crystal & case & theory & remark & result \\
\hline
SnCl4 + SiH3 → SnCl3 + SiH3Cl (abstraction, gas phase) & - & ωB97M-V//ωB97X-D3(BJ) & - & enthalpy of reaction at 298 K -114.8 kJ mol⁻¹; molar Gibbs energy change on reaction at 100 °C and a pressure of 1 bar -121.7 kJ mol⁻¹; molar Gibbs energy change on reaction at 200 °C and a pressure of 1 bar -123.5 kJ mol⁻¹; molar Gibbs energy change on reaction at 300 °C and a pressure of 1 bar -125.3 kJ mol⁻¹; molar Gibbs energy change on reaction at 400 °C and a pressure of 1 bar -127.0 kJ mol⁻¹ \\
gas-phase reaction BH2OCH(CH2N(CH3)2)(CH3) → BH2OCHCH2N(CH3)2 + CH3 & - & ωB97M(2)//PBE0-D3(BJ) & not checked against measurements & reaction enthalpy at 298 K 352.5 kJ mol⁻¹ \\
gas-phase reaction Mn(MeCp)(CO)3 + H2O → Mn(OH)(CO)3 + MeCpH & - & CCSD(T)//PBE0-D3(BJ) & not checked against measurements; a large T1 diagnostic & reaction enthalpy at 298 K 222.9 kJ mol⁻¹ \\
gas-phase reaction GeMe4 + NH3 → GeMe3(NH2) + CH4 & - & PBE0-D3(BJ) & not checked against measurements & reaction enthalpy at 298 K -21.2 kJ mol⁻¹; entropy of reaction at 298 K and 1 bar 12 J/(mol K) \\
the gas-phase reaction Al(CH3)BrCl → AlCl + CH3Br & - & ωB97M-V//PBE0-D3(BJ) & not checked against measurements & reaction enthalpy at 298 K 274.1 kJ mol⁻¹ \\
the gas-phase reaction Sn(nBu)Cl3 → SnHCl3 + C4H8 & C4H8: 1-butene & CCSD(T)//PBE0-D3(BJ) & not checked against measurements & reaction enthalpy at 298 K 129.5 kJ mol⁻¹ \\
bimolecular gas-phase exchange MoCl5 + Al(CH3)3 → Mo(CH3)Cl4 + Al(CH3)2Cl & - & PBE0-D3(BJ)//ωB97X-D3(BJ) & not checked against measurements & enthalpy of reaction at 298 K -90.3 kJ mol⁻¹ \\
gas-phase reaction SnEt4 + NH3 → SnEt3(NH2) + C2H6 & - & ωB97M(2)//PBE0-D3(BJ) & not checked against measurements & reaction enthalpy at 298 K -24.5 kJ mol⁻¹ \\
gas-phase reaction InMe2(StBu) → InMe2(SH) + Me2C=CH2 & - & r²SCAN-D4//PBE0-D3(BJ) & not checked against measurements & reaction enthalpy at 298 K 64.2 kJ mol⁻¹ \\
bimolecular gas-phase exchange NbCl5 + SiH2Cl2 → NbHCl4 + SiHCl3 & - & ωB97M-V//ωB97X-D3(BJ) & not checked against measurements & enthalpy of reaction at 298 K -1.2 kJ mol⁻¹; molar Gibbs energy change on reaction at 100 °C and a pressure of 1 bar -4.9 kJ mol⁻¹; molar Gibbs energy change on reaction at 200 °C and a pressure of 1 bar -6.2 kJ mol⁻¹; molar Gibbs energy change on reaction at 300 °C and a pressure of 1 bar -7.5 kJ mol⁻¹; molar Gibbs energy change on reaction at 400 °C and a pressure of 1 bar -8.8 kJ mol⁻¹ \\
gas-phase reaction Zr(N(CH3)2)4 + SiH3OH → Zr(N(CH3)2)3(OSiH3) + HN(CH3)2 & second reactant: a molecular model of a lone silanol, in its smallest model; surface modeled: silica & ωB97M-V//ωB97X-D3(BJ) & not checked against measurements & enthalpy of reaction at 298 K -97.3 kJ mol⁻¹; molar Gibbs energy change on reaction at 100 °C and a pressure of 1 bar -101.6 kJ mol⁻¹; molar Gibbs energy change on reaction at 200 °C and a pressure of 1 bar -102.4 kJ mol⁻¹; molar Gibbs energy change on reaction at 300 °C and a pressure of 1 bar -103.0 kJ mol⁻¹; molar Gibbs energy change on reaction at 400 °C and a pressure of 1 bar -103.4 kJ mol⁻¹ \\
RhF6 + SiH3 → RhF5 + SiH3F (abstraction, gas phase) & - & r²SCAN-D4//ωB97X-D3(BJ) & the same calculation in ωB97M-V missed its lab check on transition metals' reaction enthalpies & enthalpy of reaction at 298 K -344.5 kJ mol⁻¹ \\
gas-phase reaction MoI4 + NH3 → MoI3(NH2) + HI & - & r²SCAN-D4//PBE0-D3(BJ) & not checked against measurements & reaction enthalpy at 298 K 64.6 kJ mol⁻¹ \\
gas-phase reaction NH3 → NH2 + H & - & ωB97M-V//PBE0-D3(BJ) & not checked against measurements & reaction enthalpy at 298 K 448.1 kJ mol⁻¹ \\
bimolecular gas-phase exchange SiF4 + BH3 → SiHF3 + BH2F & - & ωB97M-V//ωB97X-D3(BJ) & not checked against measurements & enthalpy of reaction at 298 K -6.5 kJ mol⁻¹; molar Gibbs energy change on reaction at 100 °C and a pressure of 1 bar -17.1 kJ mol⁻¹; molar Gibbs energy change on reaction at 200 °C and a pressure of 1 bar -19.7 kJ mol⁻¹; molar Gibbs energy change on reaction at 300 °C and a pressure of 1 bar -22.2 kJ mol⁻¹; molar Gibbs energy change on reaction at 400 °C and a pressure of 1 bar -24.6 kJ mol⁻¹ \\
the gas-phase reaction SeH(OMe) → SeH2 + HCHO & - & CCSD(T)//PBE0-D3(BJ) & not checked against measurements & reaction enthalpy at 298 K -25.2 kJ mol⁻¹ \\
gas-phase reaction Hf(CH3)2Cp2 → Hf(CH3)Cp2 + CH3 & - & r²SCAN+rVV10//PBE0-D3(BJ) & not checked against measurements & reaction enthalpy at 298 K 264.2 kJ mol⁻¹ \\
gas-phase reaction La(NEtMe)3 → LaH(NEtMe)2 + MeN=CHMe & - & PBE0-D3(BJ) & not checked against measurements & reaction enthalpy at 298 K 177.5 kJ mol⁻¹; entropy of reaction at 298 K and 1 bar 189 J/(mol K) \\
bimolecular gas-phase exchange TaI5 + Al(CH3)3 → Ta(CH3)I4 + Al(CH3)2I & - & ωB97M-V//ωB97X-D3(BJ) & not checked against measurements & enthalpy of reaction at 298 K -41.2 kJ mol⁻¹; molar Gibbs energy change on reaction at 100 °C and a pressure of 1 bar -49.3 kJ mol⁻¹; molar Gibbs energy change on reaction at 200 °C and a pressure of 1 bar -51.9 kJ mol⁻¹; molar Gibbs energy change on reaction at 300 °C and a pressure of 1 bar -54.5 kJ mol⁻¹; molar Gibbs energy change on reaction at 400 °C and a pressure of 1 bar -57.3 kJ mol⁻¹ \\
the gas-phase protolysis TaCl5 + HI → TaCl4I + HCl & - & PW6B95-D3(BJ)//ωB97X-D3(BJ) & the same calculation in ωB97M-V missed its lab check on transition metals' reaction enthalpies & enthalpy of reaction at 298 K 10.4 kJ mol⁻¹ \\
gas-phase reaction MoOF3 → MoF3 + O & - & rev-vdW-DF2//PBE0-D3(BJ) & not checked against measurements & reaction enthalpy at 298 K 661.3 kJ mol⁻¹ \\
gas-phase reaction cymene → cyclo[C(CH3)CHCHC(CHCH3)CHCH] + CH3 & cymene: p-cymene & rev-vdW-DF2//PBE0-D3(BJ) & - & reaction enthalpy at 298 K 303.7 kJ mol⁻¹ \\
gas-phase reaction SbH2(OiPr) → SbH3 + Me2CO & - & ωB97M-V//PBE0-D3(BJ) & not checked against measurements & reaction enthalpy at 298 K 46.9 kJ mol⁻¹; reaction free energy at 298 K and 1 bar 0.0 kJ mol⁻¹; reaction free energy at 500 K and 1 bar -32 kJ mol⁻¹; reaction free energy at 700 K and 1 bar -63 kJ mol⁻¹ \\
the gas-phase reaction Ca(NEt2)2 → Ca(NHEt)(NEt2) + C2H4 & - & ωB97M(2)//PBE0-D3(BJ) & not checked against measurements & reaction enthalpy at 298 K 87.9 kJ mol⁻¹ \\